Compound	Space group	Theory	Result
intermetallic MnFe5PtCo	Amm2	DFT (PBEsol)	net magnetic moment 2.24 μB per atom
Mn2N (manganese nitride)	P63/mmc	vdW-DF-C09	density of states within about 0.2 eV of the Fermi level 0.867 states/eV per atom